Simulation summary

[DFT-r2SCAN] Ga₂Mn₃TiC₂ (space group #156): mean Bader basin volume (Ti) = 9.6 Å³, mean Bader basin volume (Mn) = 9.9 Å³, mean Bader basin volume (Ga) = 17.5 Å³, mean Bader basin volume (C) = 10.1 Å³
[DFT-r2SCAN] Ga₄Pd₆Ba (space group #187): mean Bader basin volume (Ba) = 23.3 Å³, mean Bader basin volume (Pd) = 18.5 Å³, mean Bader basin volume (Ga) = 13.7 Å³
[r²SCAN+rVV10] LuLiRb₂Sb₂ (space group #72): mean Bader basin volume (Rb) = 32.5 Å³, mean Bader basin volume (Li) = 4.5 Å³, mean Bader basin volume (Lu) = 18.9 Å³, mean Bader basin volume (Sb) = 61.9 Å³
[DFT-r2SCAN] HfZr5Co6 (space group Immm): mean Bader basin volume (Hf) = 14.6 Å³, mean Bader basin volume (Zr) = 14.3 Å³, mean Bader basin volume (Co) = 18.5 Å³
[r²SCAN+rVV10] SrRa₂N₂ (space group #164): mean Bader basin volume (Ra) = 37.9 Å³, mean Bader basin volume (Sr) = 18.6 Å³, mean Bader basin volume (N) = 19.9 Å³
[r²SCAN+rVV10] Cd₂Sb₃Br (space group #15): mean Bader basin volume (Cd) = 24.4 Å³, mean Bader basin volume (Sb) = 34.8 Å³, mean Bader basin volume (Br) = 38.9 Å³
[r²SCAN+rVV10] CsLaCdBr6 (space group P-31c): mean Bader basin volume (Cs) = 40.5 Å³, mean Bader basin volume (La) = 21.9 Å³, mean Bader basin volume (Cd) = 17.1 Å³, mean Bader basin volume (Br) = 42.7 Å³
[DFT-r2SCAN] Ti₄MnSe₈ (space group #216): mean Bader basin volume (Mn) = 14.7 Å³, mean Bader basin volume (Ti) = 10.1 Å³, mean Bader basin volume (Se) = 30.1 Å³